Crystal & System & Theory & Remark & Result \\
\hline
La/Al co-doped SrTiO3 perovskite (1 La replacing Sr and 1 Al replacing Ti per 4 f.u.) & lowest arrangement found, (001) film clamped to the lattice of SrMoO3, space group P1, pseudocubic axes a ≤ b & r2SCAN+rVV10 & not checked against measurements; for one orientation of the dopants; the cell is polar, so this may be a frozen ferroelectric's response; omits the quantum motion that keeps real SrTiO3 non-polar; includes local shifts around the defects & ionic polarization calculated from formal charges 12.1 μC cm⁻² \\
aqueous cleavage of the Si-O bond of Si(OH)3-OAs(OH)2 (a cluster model of arsenic-doped oxide) by HF with H3O⁺ & associative mechanism, 3 additional explicit waters, preformed etchant complex at 1 mol/L & PBE0-D3(BJ)/SMD//B3LYP-D4 & this method missed its lab check; in ωB97M-V/SMD it lies below a neighboring minimum, so is no barrier from that side & G(TS3, H transfer) − G(isolated reactants) at 25 °C 30.3 kJ/mol \\